First-principles data

HISS predicts that an N vacancy with added S near the interface of Si3N4 on Si(001) (0.1 Å into the Si from interface 1) (remark: one site in one model; not checked against measurements) has a binding energy (positive if bound) relative to a free S atom (charge +1 before and after) of 6.41 eV, a binding energy (positive if bound) relative to a free S atom (charge 0 before and after) of 5.41 eV, a binding energy (positive if bound) relative to a free S atom (charge -1 before and after) of 4.89 eV, a binding energy (positive if bound) relative to a free S atom (Fermi level at the VBM of Si) of 6.41 eV, a binding energy (positive if bound) relative to a free S atom (Fermi level at mid-gap of Si) of 6.24 eV and a binding energy (positive if bound) relative to a free S atom (Fermi level at the CBM of Si) of 5.30 eV.
r2SCAN+rVV10 predicts that polar orthorhombic (Pca21) ZrO2 with Yb on 12.5% of the cation sites and compensating vacancies on 3.12% of the O sites (zero stress, single Zr28Yb4O62 SQS, homogeneous polarization switching via the tetragonal phase) (remark: not checked against measurements; the path passes a structure below both polar states) has a switching barrier of 8.2 meV per formula unit.